| Compound | Space group | Theory | Hill shear modulus [GPa] | Polycrystalline Young's modulus (Hill) [GPa] | c11 [GPa] | c12 [GPa] | c13 [GPa] | expt. |
|---|---|---|---|---|---|---|---|---|
| C3S (Ca3SiO5) | I4/mcm | PBEsol | 63.81 | 158.9 | 171.0 | 48.10 | 78.02 | Ca3SiO5 (phase not stated): Young's modulus = 135 GPa |